Computed values

orthorhombic CuGeO3 (space group Pmma), Pd substituting for Ge, 25% Pd
functional: rVV10
remark: not the ground state; doubtful: it relaxed to a cell whose proportions differ from the given one's by over 8%
net spin magnetisation per cell: 0.517 Bohr magnetons
max. atomic spin moment m_s: 0.375 Bohr magnetons

NaTlO2 (space group P6_3/mmc), neutral point defect V_Na, 32-atom cell
functional: DFT-r2SCAN
net spin magnetisation per cell: 1 Bohr magnetons
max. atomic spin moment m_s: 0.102 Bohr magnetons

In2GaAl4P7 (space group Imm2), neutral point defect V_In, 28-atom cell
functional: PBEsol+SOC
remark: doubtful
net spin magnetisation per cell: 1.009 Bohr magnetons

ordered Cd0.25Hg0.75Se (space group Pmn2_1), point defect P_Se (site 1 of 3), 1 in 16
functional: DFT-HSE06
remark: doubtful
net spin magnetisation per cell: 0.250 Bohr magnetons
max. atomic spin moment m_s: 0.043 Bohr magnetons

NiCu5Al4 (space group P3m1), point defect In_Al (site 2 of 4), 25% In
functional: DFT-r2SCAN
remark: doubtful
net spin magnetisation per cell: 0.495 Bohr magnetons
max. atomic spin moment m_s: 0.524 Bohr magnetons

CaMnOS (space group Cmc2_1), neutral point defect V_S, 32-atom cell
functional: DFT-r2SCAN
remark: not the ground state
net spin magnetisation per cell: 40 Bohr magnetons
max. atomic spin moment m_s: 4.108 Bohr magnetons

orthorhombic AgCNS (space group Pnnm), W substituting for Ag, 1 in 8
functional: EV93
remark: doubtful
net spin magnetisation per cell: 1.001 Bohr magnetons
max. atomic spin moment m_s: 0.479 Bohr magnetons

KAsS3 (space group P2_1), neutral point defect S_As, 30-atom cell
functional: DFT-PBEsol
net spin magnetisation per cell: 1 Bohr magnetons
max. atomic spin moment m_s: 0.213 Bohr magnetons

ordered WS0.5Se1.5 (space group P3m1), neutral point defect V_W (site 1 of 4), 48-atom cell
functional: DFT (LDA)
remark: doubtful: the moment doesn't fit the electron count, so bands are partly filled on this k-mesh
net spin magnetisation per cell: 0.663 Bohr magnetons
max. atomic spin moment m_s: 0.057 Bohr magnetons

Sr3TiO5 (space group I4/mcm), point defect Na_Sr (10-fold site), 1 in 12
functional: WC
net spin magnetisation per cell: 1 Bohr magnetons
max. atomic spin moment m_s: 0.236 Bohr magnetons

Cs2CdNiF6 (space group Fm-3m), neutral point defect V_Cs, 30-atom cell
functional: DD-r2SCANH
remark: not the ground state
net spin magnetisation per cell: 7 Bohr magnetons
max. atomic spin moment m_s: 2.184 Bohr magnetons

ordered K0.5Na0.5PbBr3 (space group R3), point defect Sb_Pb (site 1 of 2), 1 in 6
functional: DFT-r2SCAN
net spin magnetisation per cell: 1 Bohr magnetons
max. atomic spin moment m_s: 0.464 Bohr magnetons

Al6P2As3Sb (space group Pmm2), neutral Al vacancy (site 6 of 6), 24-atom cell
functional: PBEsol+D3(BJ)
remark: doubtful
net spin magnetisation per cell: 0.006 Bohr magnetons
max. atomic spin moment m_s: 0.001 Bohr magnetons

Cs2MnF5 (space group P4/mmm), point defect Zn_Mn, 1 in 4
functional: TASK
remark: not the ground state
net spin magnetisation per cell: 11 Bohr magnetons
max. atomic spin moment m_s: 3.798 Bohr magnetons

Cs2TeOF4 (space group Cmcm), point defect Bi_Te, 1 in 4
functional: DFT-PBEsol
net spin magnetisation per cell: 1 Bohr magnetons
max. atomic spin moment m_s: 0.844 Bohr magnetons

CaTi2O4-type MgAl2O4, substitutional vanadium on the Mg site, 1 in 10
functional: r2SCAN+D3(BJ)-ATM
net spin magnetisation per cell: 3 Bohr magnetons
max. atomic spin moment m_s: 2.337 Bohr magnetons

Cd7Se5Te2 (space group I-4m2), neutral point defect Cd_Te, 28-atom cell
functional: vdW-DF2
remark: doubtful: the moment doesn't fit the electron count, so bands are partly filled on this k-mesh
net spin magnetisation per cell: 0.532 Bohr magnetons
max. atomic spin moment m_s: 0.039 Bohr magnetons

MgAs2O6 (space group P-31m), neutral point defect V_As, 27-atom cell
functional: WC
net spin magnetisation per cell: 5 Bohr magnetons
max. atomic spin moment m_s: 0.644 Bohr magnetons

Ti2GaN (space group P63/mmc), Fe substituting for Ga, 1 in 8
functional: HISS
remark: doubtful
net spin magnetisation per cell: 2.564 Bohr magnetons

ordered Cd0.5Zn0.5S0.8Se0.2 (space group Cm), point defect Bi_Se (site 2 of 2), 1 in 4
functional: DD-r2SCANH
remark: doubtful
net spin magnetisation per cell: 0.000 Bohr magnetons
max. atomic spin moment m_s: 0.000 Bohr magnetons

1T-HfS2 (space group P-3m1), Cr substituting for Hf, 1 in 9
functional: PBEsol+U+SOC
remark: doubtful: the moment doesn't fit the electron count, so bands are partly filled on this k-mesh
net spin magnetisation per cell: 2.929 Bohr magnetons
max. atomic spin moment m_s: 3.046 Bohr magnetons
largest single-atom μ_orb (magnitude): 0.026 Bohr magnetons

Sc2ZnSnN4 (space group Pm), neutral point defect V_Sn, 32-atom cell
functional: mBEEF
remark: doubtful
net spin magnetisation per cell: 2 Bohr magnetons

LaCrO4 (space group P2_1/c), point defect N_O (site 1 of 4), 1 in 16
functional: r2SCAN+rVV10
net spin magnetisation per cell: 3 Bohr magnetons
max. atomic spin moment m_s: 0.807 Bohr magnetons

Cu6TaNbSe8 (space group I-4m2), Sb substituting for Se (next to 3 Cu and 1 Ta), 1 in 16
functional: DD-r2SCANH
remark: doubtful
net spin magnetisation per cell: 0.011 Bohr magnetons
max. atomic spin moment m_s: 0.004 Bohr magnetons